First-principles data

Task: estimate the HSE06 result for the (010) surface plane of Ge4Te3Se in P2/c, #13 (top layer 2 Te, then 2 Ge, from the bulk band edges).
Answer: electron affinity 3.88 eV